DFT results

## CuInF4 [C2/m, monoclinic], -1.6% biaxial strain in the (001) plane
PBE+D3(BJ) results
remark: doubtful; without LO-TO splitting
top zone-centre optical mode: 414 cm⁻¹

## CuGaSeTe [I212121], +3% biaxial strain in the (001) plane
DFT-LDA results
remark: without LO-TO splitting
top zone-centre optical mode: 220 cm⁻¹